Relaxed structures from a DFT study of F on O's site next to Ti on Hf's site in HfSiO4 (I41/amd)

They can include metastable forms, forms that only their symmetry keeps from distorting, and reference structures, such as a clean host or a free molecule. Many lattices were held, and may come from another functional. Learned potentials proposed many of the starting structures, and made any amorphous part.

A supercell with the defect (1 F, 29 Hf, 119 O, 30 Si and 1 Ti atoms, net moment 1 μB), relaxed in HSE06:
180
Lattice="9.8718 3.2906 8.9562 3.2906 -9.8718 -8.9562 -3.2906 9.8718 -8.9562" pbc="T T T"
O -0.009 0.43 -16.758
Si -0.004 1.643 -15.674
O 1.213 -1.639 -15.26
O 1.211 1.641 -14.594
Hf 3.287 1.642 -14.181
O 3.336 -0.436 -13.763
O -0.009 3.722 -13.095
Si 3.35 -1.649 -12.67
Hf -0.003 1.646 -12.687
O 2.079 -4.932 -12.275
O 2.078 1.642 -12.281
O 4.504 1.658 -12.284
O 2.111 -1.646 -11.61
O 4.561 -1.64 -11.587
Si 3.294 -4.937 -11.194
Si 3.291 1.644 -11.198
Hf -0.025 4.935 -11.196
O 6.58 0.427 -10.901
O 0.005 0.433 -10.784
O -0.004 2.858 -10.784
O 6.579 2.858 -10.783
O 3.291 -6.152 -10.113
O 3.3 -3.727 -10.11
O 3.287 0.433 -10.117
O 3.291 2.858 -10.117
Si 6.579 1.583 -9.751
Hf 3.294 -8.226 -9.702
Hf 3.316 -1.645 -9.71
Si 0.001 1.646 -9.701
Hf 3.28 4.931 -9.704
O 1.223 -1.647 -9.297
O -1.225 4.933 -9.298
O 1.203 4.937 -9.292
O 5.366 4.944 -9.292
O 5.359 -1.647 -9.241
O 5.372 1.601 -8.651
O 7.787 1.602 -8.651
O 5.37 -4.95 -8.611
O 1.216 1.648 -8.621
O -1.22 8.229 -8.623
Hf 3.295 -4.935 -8.209
Si 6.58 -1.652 -8.18
Hf 3.297 1.638 -8.217
Si -0.014 4.935 -8.214
Si 6.58 4.934 -8.21
O 3.289 -7.014 -7.798
O 3.289 -2.865 -7.793
O 3.286 -0.432 -7.796
O 3.293 3.719 -7.802
O 3.286 6.147 -7.808
O 6.581 -2.868 -7.104
O 6.579 -0.438 -7.102
O -0.004 3.724 -7.129
O 6.577 3.714 -7.139
O -0.014 6.15 -7.132
O 6.587 6.147 -7.128
Hf 6.579 -4.942 -6.708
Si 3.29 -1.648 -6.718
Hf 0.006 1.646 -6.717
Hf 6.581 1.638 -6.732
Si 3.29 4.933 -6.722
Hf -0.017 8.221 -6.717
O 2.072 -4.937 -6.3
O 4.5 -4.939 -6.299
O 2.081 1.649 -6.307
O 8.657 1.649 -6.314
O 4.508 1.65 -6.315
O 2.068 8.186 -6.33
O 4.509 8.185 -6.329
O 2.076 -1.649 -5.635
O 4.501 -1.647 -5.632
O 8.661 -1.64 -5.633
O 2.078 4.948 -5.639
O 4.503 4.949 -5.639
O 8.655 4.936 -5.635
Si 3.288 8.103 -5.294
Si 3.286 -4.937 -5.22
Hf 6.581 -1.645 -5.217
Si 3.296 1.652 -5.228
Si 9.869 1.651 -5.228
Hf 0.002 4.938 -5.224
Hf 6.578 4.936 -5.222
O 6.577 -6.151 -4.81
O 6.578 -3.724 -4.802
O 0 0.434 -4.814
O 6.585 0.434 -4.81
O 0.002 2.86 -4.814
O 6.585 2.86 -4.818
O 0.025 7.014 -4.808
O 6.554 7.014 -4.807
F 3.289 9.509 -4.431
O 3.28 -3.724 -4.139
O 9.872 -3.705 -4.138
O 3.296 0.435 -4.148
O 9.875 0.44 -4.145
O 3.297 2.865 -4.145
O 9.875 2.862 -4.144
O 3.288 7.04 -4.123
Si 6.573 -4.938 -3.725
Hf 3.287 -1.644 -3.735
Hf 9.876 -1.632 -3.734
Si 0 1.647 -3.732
Si 6.59 1.65 -3.732
Hf 3.291 4.948 -3.718
Si 6.518 8.224 -3.714
O 1.208 -1.647 -3.327
O 5.365 -1.643 -3.319
O 7.797 -1.64 -3.319
O 1.214 4.926 -3.322
O 5.369 4.927 -3.322
O 7.794 4.939 -3.319
O 1.214 1.644 -2.65
O 7.757 8.227 -2.653
O 5.358 -4.94 -2.646
O 7.791 -4.938 -2.646
O 5.376 1.647 -2.649
O 7.804 1.65 -2.65
O 5.307 8.232 -2.631
Hf 9.87 -4.915 -2.222
Si 6.581 -1.643 -2.244
Hf 3.295 1.641 -2.244
Hf 9.893 1.65 -2.242
Si 6.58 4.937 -2.239
Ti 3.29 8.105 -2.045
O 3.28 -2.86 -1.83
O 9.874 -2.85 -1.825
O 3.284 -0.435 -1.834
O 9.881 -0.425 -1.83
O 3.292 3.697 -1.818
O 3.292 6.103 -1.835
O 6.58 -2.857 -1.163
O 6.583 -0.431 -1.158
O 6.584 3.723 -1.157
O 6.573 6.147 -1.154
O 6.581 10.307 -1.163
Si 3.282 -1.646 -0.75
Hf 6.554 8.23 -0.754
Si 9.877 -1.635 -0.745
Hf 6.589 1.651 -0.748
Si 3.293 4.911 -0.737
O 11.083 -4.932 -0.338
O 2.079 1.635 -0.332
O 4.51 1.634 -0.332
O 8.665 1.643 -0.336
O 4.513 8.227 -0.282
O 4.498 -1.644 0.326
O 8.66 -1.639 0.33
O 11.088 -1.643 0.338
O 4.505 4.923 0.346
O 8.66 4.933 0.337
Hf 6.578 -1.647 0.715
Si 3.294 1.638 0.747
Si 9.882 1.644 0.743
Hf 6.582 4.941 0.746
Hf 6.57 11.514 0.736
O 6.584 0.425 1.173
O 6.584 2.859 1.153
O 6.585 7.011 1.165
O 6.586 9.445 1.159
O 3.296 0.426 1.833
O 9.872 0.431 1.83
O 3.291 2.851 1.83
O 9.879 2.858 1.826
Hf 9.883 -1.649 2.242
Si 6.582 1.653 2.24
Si 6.583 8.231 2.238
O 5.367 4.938 2.659
O 7.797 4.94 2.656
O 5.372 1.672 3.329
O 7.791 1.673 3.329
O 7.796 8.234 3.323
Hf 9.873 1.646 3.729
Si 6.583 4.963 3.731
O 9.821 -0.436 4.147
O 6.581 3.756 4.83
Hf 6.58 1.746 5.241
O 8.655 1.659 5.627
O 8.656 4.939 6.305
Si 9.868 1.647 6.712
O 9.866 2.861 7.794
